According to PBE+D3(BJ), the point defect Cu_Be in beryllium diiodide (space group C2/c) (on 1 of 10 sublattice sites) has a substitution energy of 1.81 eV. At the PBE0 level, Cd2HgSeTe2 (space group Imm2) shows a calculated band gap of 1.46 eV. At the DFT (PBEsol) level, the point defect Te_Sb in rhombohedral elemental antimony (space group R-3m) (on 1 of 32 sublattice sites) shows a lattice constant a of 4.324 Å, a c of 11.09 Å, a ⟨d_NN⟩ (dopant site, 6-fold coordination) of 3.155 Å and a relative change in volume per atom of -0.156 %. At the DFT (PBE) level, a (11-20)-oriented surface of zirconium titanium niobium nitride ZrTi2NbN4 (space group R3m) (t_film = 4.6 Å) shows a work function φ of 3.29 eV. At the PET-OMat-S (machine-learned potential) level, Co2AlFe (space group P4/mmm) shows a volume of 11.6 Å3/atom. At the DFT (LDA) level, a (100)-oriented surface of titanium nickel silicide TiNiSi2 (space group Pmn21) (t_film = 5.7 Å) shows a surface energy γ of 1.84 J m-2. Measurements on bulk ZrO2 (tetragonal, P42/nmc) find a band gap of 5.8 eV. According to DFT (r2SCAN), t-zirconium oxide (100) (t_film = 5.4 Å) has a calculated band gap of 3.08 eV. According to PET-MAD-S 1.6 (machine-learned potential), rock-salt titanium mononitride (001) (space group Fm-3m) (t_film = 12.8 Å) has a surface energy γ of 1.31 J m-2. According to DFT (PBEsol), the magnesium zinc oxide Mg2ZnO3 (space group Immm) has a calculated band gap of 2.79 eV. At the DFT (PBE) level, the point defect F_O in Cu2OSe (space group P-4m2) (12.5% F-doped) shows a near-Fermi-level density of states (DOS, window half-width ≈ 0.4 eV) of 0.421 states/eV per atom. At the DFT (LDA) level, intermetallic Ir3Rh (010) (space group C2/m) (t_film = 6.8 Å) shows a near-Fermi-level density of states (DOS, window half-width ≈ 0.2 eV) of 1.558 states/eV per atom. At the DFT (r2SCAN) level, WSiC2 (11-20) (space group P63mc) (t_film = 4.7 Å) shows a work function φ of 4.70 eV. At the rev-vdW-DF2 level, the neutral point defect Se_i in Mo2S3Se (space group P3m1) (24-atom host supercell, chemical potentials taken from the elemental phases) (remark: doubtful: it includes the strain energy of another functional's geometry) shows a formation energy E_f of 4.35 eV. At the DFT (r2SCAN) level, CsNa2BO3 (space group Pmmn) shows a calculated band gap of 3.96 eV. At the DFT (PBEsol) level, CsCl-type LaHg (110) (space group Pm-3m) (t_film = 13.8 Å) shows a calculated band gap of 0.00 eV. According to WC, Ba substituting for Sr in SrAg2Ge2 (space group I4/mmm) (1 in 5) has a near-Fermi-level density of states (DOS, window half-width ≈ 0.4 eV) of 0.334 states/eV per atom. According to DFT (PBEsol), intermetallic KLi (space group Pm-3m) has a near-Fermi-level density of states (DOS, window half-width ≈ 0.4 eV) of 0.650 states/eV per atom, a direction-averaged Drude plasma frequency of 4.295 eV, a (ρλ)_avg over directions of 18.90 10⁻¹⁶ Ω m² and an alloy formation energy referenced to the Im-3m phases of potassium and lithium of 162.1 meV atom⁻¹. Experimentally, undoped CdTe (zincblende, F-43m) has a band gap of 1.43 eV (298 K). According to PBE0, the neutral point defect V_Cd in cadmium(II) telluride (space group P3m1) (simulation box of 36 atoms) (remark: doubtful: the step to a band edge, which was taken from another method's bands, may not hold here) has a calculated max. energy gap near E_F of 1.373 eV and a calculated ε(lowest unoccupied) − ε(highest occupied) of 0.718 eV. According to HSE06@PBE, a two-dimensional structure of In2SeS (space group P3m1) (1L) has a calculated band gap of 2.51 eV. At the PET-MAD-S 1.6 (machine-learned potential) level, the point defect B_Ge (site 2 of 5) in SiGe7 (space group Amm2) (on 1 of 28 sublattice sites) shows a substitution energy of 0.62 eV. At the revPBE level, the neutral point defect Sc_Co in intermetallic ScZrCo4 (space group F-43m) (simulation box of 24 atoms) shows a near-Fermi-level density of states (DOS, window half-width ≈ 0.4 eV) of 1.193 states/eV per atom. According to DFT (PBEsol), the neutral point defect Cu_i in bismuth oxyselenide (space group I4/mmm) (25-atom host supercell, chemical potentials taken from the elemental phases) (remark: doubtful: it includes the strain energy of another functional's geometry) has a formation energy E_f of 1.21 eV. At the vdW-DF level, a two-dimensional structure of Ge2SSe (space group Pmc21) (1L) (remark: doubtful: it includes the strain energy of another functional's geometry) shows an E_f of -0.22 eV/atom. At the DFT (PBEsol) level, a neutral Al vacancy (site 6 of 6) in Al6PAs5 (space group P3m1) (48-atom cell) shows a mean outward relaxation of the nearest neighbours around the defect of -0.114 Å and a largest atomic shift in the host crystal of 0.131 Å.